the reaction 1/2 Mo(s) + HI(g) → 1/2 MoI2(s) + 1/2 H2(g) | optB88-vdW//rev-vdW-DF2 (remark: not checked against measurements) | electronic energy of reaction: -1.03 eV | ΔG_rxn (200 °C, each gas at 1 bar): -0.55 eV | ΔG_rxn (300 °C, each gas at 1 bar): -0.46 eV | ΔG_rxn (400 °C, each gas at 1 bar): -0.37 eV
gas-phase reaction Al(N(CH3)2)Br2 → AlBr2 + N(CH3)2 | a collision-limit estimate on CCSD(T)//PBE0-D3(BJ) with Lindemann falloff (remark: not checked against measurements) | log10 of an upper bound on the rate constant in s⁻¹ at 300 °C, in 100 Pa of N2: -15.8
low quartz (SiO2), silicon-site bismuth (BiSi), global-minimum configuration found for each charge state | HSE06 hybrid DFT (remark: a doubtful state; not checked against measurements) | lowest principal elastic dipole moment at charge -1 and EF = Ev (positive sign: defect expands the lattice): 2.5 eV | middle eigenvalue of the elastic dipole tensor, charge state -1, EF at the valence band maximum (positive for lattice expansion): 4.6 eV | largest elastic dipole eigenvalue at charge -1, Fermi energy at the valence-band maximum (positive if the lattice expands): 12.6 eV
reaction Ir(MeCp)(chd)* + O* → Ir(MeCp)* + cyclo[CH(O)CHCH2CH2CHCH]* on Ir(211), chd: 1,3-cyclohexadiene | harmonic transition-state theory on r2SCAN+rVV10//rev-vdW-DF2 (remark: the same calculation in rev-vdW-DF2 missed its lab check on barriers; a much lower path may exist; only an estimate, as no saddle converged) | log10 of the forward rate coefficient in s⁻¹ per surface site at 200 °C, for unit coverages of the reactants: -18.7 | log10 of the forward rate coefficient in s⁻¹ per surface site at 300 °C, for unit coverages of the reactants: -13.1 | log10 of the forward rate coefficient in s⁻¹ per surface site at 400 °C, for unit coverages of the reactants: -9.2 | log10 of the reverse reaction rate per site in s⁻¹ at unit coverages and 300 °C: -12.3
clean (111) surface of Rh, reaction TiCl4 → TiCl3* + Cl* (dissociative adsorption), surface supercell of 0.99 nm² | RPBE//r2SCAN+rVV10 (remark: r2SCAN+rVV10 missed its lab check on barriers; its electronic state is in doubt; r2SCAN+rVV10's magnetism here may be an artefact) | activation energy from the adsorbed state: -0.12 eV | energy of the transition state above the separated reactants: -0.38 eV | activation energy of the reverse reaction: 0.22 eV | overall activation energy, largest rise from any state to a later one: 0.00 eV
In (I4/mmm), (111) surface orientation, [1-10] transport direction, no grain boundaries, purely diffuse surface scattering | r2SCAN + a Boltzmann size-effect model (remark: not checked against measurements) | ρ(295 K) of a square wire, w = h = 5 nm: 24.7 micro-ohm cm | ρ(295 K) of a square wire, w = h = 10 nm: 17.4 micro-ohm cm | ρ(295 K) of a square wire, w = h = 20 nm: 13.6 micro-ohm cm
gas-phase dissociative electron attachment e⁻ + InMe2(PH3) → InMe2⁻ + PH3 | PBE0-D3(BJ)//ωB97X-D3(BJ) (remark: not checked against measurements) | 0 K thermochemical threshold energy: -0.88 eV
CH3C(O)O(a) → CH3CO(a) + O(a) on the Cu(111) facet | harmonic transition-state theory on rev-vdW-DF2 (remark: this method missed its lab check on barriers) | 200 °C forward rate constant, log10(k/s⁻¹): -6.6 | 300 °C forward rate constant, log10(k/s⁻¹): -3.3 | 400 °C forward rate constant, log10(k/s⁻¹): -1.0 | log10 of the reverse reaction rate per site in s⁻¹ at unit coverages and 300 °C: 10.3
monoclinic HfO2 (P21/c), Te on O's site, on the O site with 3 Hf neighbours at a mean 2.08 Å, net spin 0 μB at charge 0 and 1 μB at charge -1 | HSE06 hybrid DFT | charge-state transition level (1−/0) referenced to the VBM: 5.38 eV | charge-state transition level (1−/0) under the CBM: 0.34 eV
bare RuAl(110) surface, surface Al atom (bonded to 6 Ru and 3 Al, and to N of the adsorbate; 0.2 Å above the adsorbate-free surface's top heavy atom) beside intact adsorbed ZrCp(NMe2)3, coverage = 1.00/nm2 | r2SCAN on r2SCAN+rVV10 geometries | ground-state q_Bader(Al): 1.83 e | Q_Bader of Al (final state, incl. core-hole charge): 0.44 e
H_i near the o-Hf0.5Zr0.5O2(100)/a-SiO2 interface, site in a-SiO2 at 2.7 Å from interface no. 2, bound to 1 O in the +1 state and to 1 Si plus 1 Zr in the -1 state | HISS (remark: one site in one model; its depth differs with its charge; the same calculation in HSE06 missed its lab check) | U_eff (q = 0): -4.37 eV
the gas-phase ion-pair formation e⁻ + CHClI → CHI⁺ + Cl⁻ + e⁻ | ωB97M-V//ωB97X-D3(BJ) (remark: not checked against measurements) | 0 K thermochemical threshold energy: 8.78 eV
near-interfacial V_O defect containing 2 added F atoms, a-SiO2 on a-InGaZnO4, 2.2 Å into the a-InGaZnO4 from interface 1 | HSE06 hybrid DFT (remark: one site in one model; a lower structure may be missing; not checked against measurements) | energy of reaction for passivation, atoms referenced to F2 molecules, Fermi energy at midgap of a-InGaZnO4 (negative = exothermic): -5.05 eV | E_pass for passivation with 2 HF molecules and H2 evolution, negative if exothermic, EF = midgap of amorphous InGaZnO4: 0.76 eV
wurtzite AlN, stress-free, uniform polarization reversal through the layered hexagonal structure | r2SCAN meta-GGA (remark: not checked against measurements) | switching barrier Eb: 234.8 meV per formula unit
amorphous Al2O3 with 7.2 OH per nm², reaction W(CO)6 → W(CO)5* + CO at a full inhibitor layer of aniline (bound by aniline + OH* → C6H6N* + H2O; 4.5 per nm²), 1.11 nm² cell | ωB97M-V//r2SCAN+rVV10 (remark: not checked against measurements; from a constrained structure, not a true saddle; one patch of a glass that a learned potential made; the slab has a lower form) | saddle-point energy relative to the isolated reactants: 6.74 eV | activation barrier from the adsorbed state: 7.15 eV | ΔETS = ETS(with inhibitor) − ETS(without inhibitor), best site on each surface: 6.16 eV
ZnF2(110), reaction Zn* + 2 F* + H2(g) → Zn vacancy + ZnHF(g) + HF(g) at a top Zn atom (originally bonded to 5 F), 1.65 nm² cell | r2SCAN+rVV10 (remark: this method missed its lab check on which materials etch) | ΔE_rxn per atom removed (overall reaction): 4.28 eV
aqueous oxidation of the Si-Si bond of SiH(OH)-SiH2 in the ring SiH(OH)(SiH2)3 (a cluster model of amorphous silicon) by peracetic acid, 3 more waters included explicitly, 1 mol dm⁻³ etchant, oxidation proceeds stepwise | LC-ωPBE-D3(BJ)/SMD//B3LYP-D4 (remark: this method missed its lab check; the change with temperature is unreliable) | common logarithm of the transition-state theory (TST) rate per bond per second in 1 molar etchant at 80 °C: -1.5
Si30C10O55H30 model of organosilicate glass (SiCOH) with a methyl-to-silicon ratio of 1:3, one HF molecule, min.-energy site, 1 cell, d(center–nearest atom) = 2.34 Å in pristine glass, min. contact d(H···O) = 1.63 Å | r2SCAN+rVV10 (remark: not checked against measurements; the glass is a bond-switching model) | ΔE_sol (free gas → dissolved state, negative if exothermic): -0.61 eV | zero-point energy (ZPE) contribution to the energy of solution: 0.07 eV
CH3CH2CH2CH3/HfSi(210) (Si termination, lattice parameters b < c < a) | RPBE//rev-vdW-DF2 (remark: the same calculation in rev-vdW-DF2 missed its lab check) | adsorption energy E_ads (negative = bound): 0.18 eV | E_f (vs. CH4(g), H2(g)): 2.56 eV
gaseous Ru(CO)(N2), name: carbonyl(dinitrogen)ruthenium | binary-encounter-Bethe (BEB) theory on Hartree-Fock orbitals with an ωB97M-V threshold (remark: not checked against measurements; Hartree-Fock's electronic state may differ from DFT's) | Maxwellian EII rate coefficient at kT_e = 2 eV: 7e-16 m³/s | Maxwellian EII rate coefficient at kT_e = 3 eV: 4e-15 m³/s | Maxwellian EII rate coefficient at kT_e = 5 eV: 2e-14 m³/s | Maxwellian EII rate coefficient at kT_e = 10 eV: 8.5e-14 m³/s
amorphous In-Ga-Zn oxide (In:Ga:Zn = 4:2:3), O atom (bonded to 3 In and 1 Zn at 2.11 to 2.21 Å), defect-free, quenched sample 2 | r2SCAN meta-GGA (remark: such values missed their lab check; a learned potential made the glass) | ¹⁷O C_Q: -3.31 MHz | EFG asymmetry parameter η: 0.50
the Σ31 (7-32)[11-2] symmetric tilt grain boundary in bcc Nb | RPBE (remark: not checked against measurements) | work of separation (W_sep): 3.41 J/m^2
scission of Al(CH3)2ClF* into Al(CH3)2Cl* and F* on γ-TiAl(110) terminated by Al | harmonic transition-state theory on optB88-vdW//rev-vdW-DF2 (remark: the same calculation in rev-vdW-DF2 missed its lab check on barriers) | 200 °C forward rate constant, log10(k/s⁻¹): 0.9 | 300 °C forward rate constant, log10(k/s⁻¹): 3.1 | 400 °C forward rate constant, log10(k/s⁻¹): 4.7 | log10 of the reverse reaction rate per site in s⁻¹ at unit coverages and 300 °C: 8.3
gas-phase reaction Ir(cod)Cp → Ir(cod) + Cp, cod: 1,5-cyclooctadiene | rev-vdW-DF2//PBE0-D3(BJ) (remark: not checked against measurements) | ΔrH(298 K): 442.2 kJ mol⁻¹
ZnO (P63mc) at a doping level of 1.2×10²¹ cm⁻³ (2.78% substitution of O by Br), periodic neutral impurities, r2SCAN lattice of the undoped host, spin-orbit coupling neglected | r2SCAN meta-GGA (remark: the same calculation in HSE06 missed its lab check) | ΔEBM (pristine host, rigid-band model, equal electron density): 1.353 eV | optical effective mass of the undoped host in the rigid-band approximation at the same electron concentration: 0.470 m0 | ħω_p (unscreened, undoped host in the RBA, equal electron density): 1.86 eV
hydrogen-passivated Si0.5Ge0.5(100)-2×1 surface with a single H bonded to every dimer atom, etch step (*Si)Si(OH)3 + H2O(g) + H2O(g) → *SiH + H2O(g) + Si(OH)4(g) (H2O breaking the last Si-Si back bond, with a second H2O as the proton's relay; once the site has reacted with 2 H2O), initial-state bond distances at the Si site: 1.63, 1.64 and 1.65 Å to O, 2.36 Å to another Si, with the 2.36 Å bond breaking, surface cell of 1.22 nm² | r2SCAN+rVV10 (remark: this method missed its lab check on barriers; may include the relief of strain in an etched pit; one random arrangement of the alloy) | backward barrier from the surface-bound products: 1.92 eV
β-Si3N4(0001) with 6.0 OH and 6.0 NH per nm², etch step (*N)2SiF2 + H2O(g) → (*N)SiF2(OH) + *NH (H2O breaking the Si-N back bond; once the site has reacted with 1 HF; the site also has a dative bond to *NH2), 1.50 nm² cell | r2SCAN+rVV10 (remark: the surface is metastable, as it has a lower form; charges from the smooth valence density) | summed Bader partial charge of the atoms supplied by the gas (after reaction, before product desorption): -0.30 e
a single N adatom on bare ZrN(100) | RPBE (remark: the same calculation in r2SCAN+rVV10 missed its lab check on barriers; the program warned about an electronic state) | minimum activation energy for surface diffusion by hopping: 0.581 eV
AlSb (F-43m), interstitial Mg, with the pure elements as reservoirs | r2SCAN+rVV10 with HSE06 band edges (remark: a lower state may be missing; not checked against measurements) | defect formation enthalpy with the Fermi energy at midgap: 1.35 eV | q minimizing the formation energy E_f(q) at EF = Eg/2 above the VBM: 2 e
gas-phase EI fragmentation pathway BH2(OH) + e⁻ → [BH2]⁺ + OH + 2e⁻ | PBE0-D3(BJ)//ωB97X-D3(BJ) (remark: not checked against measurements) | 0 K thermochemical threshold energy: 14.77 eV
cubic BAs (F-43m), arsenic-site nitrogen (NAs), charge q = 0, n_def = 1×10²⁰ cm⁻³ | PBEsol (partly with r2SCAN force constants) + T-matrix and Boltzmann transport (remark: the same calculation in r2SCAN missed its lab check) | lattice contribution to the thermal conductivity at 200 K: 299 W/(m·K) | lattice contribution to the thermal conductivity at 400 K: 176 W/(m·K) | lattice contribution to the thermal conductivity at 600 K: 134 W/(m·K)
hydrolytic cleavage of Si(CH3)(OH)2-OSiH3 (model cluster for low-k SiOCH) at its Si–O bond with the aid of HF in aqueous medium, extra explicit H2O: 3, etchant: 1 mol/L, pathway: direct, no adduct | LC-ωPBE-D3(BJ)/SMD//B3LYP-D4 (remark: this method missed its lab check) | Gibbs free energy of the reactant complex relative to the separated reactants at 25 °C: 20.0 kJ mol⁻¹ | Gibbs energy of activation Δ‡G at 25 °C referenced to the separated reactants (Si–O bond making and breaking, 5 hydrogen transfers): 94.3 kJ mol⁻¹ | relative Gibbs energy of the post-reaction complex (25 °C, separated reactants as zero): 43.0 kJ mol⁻¹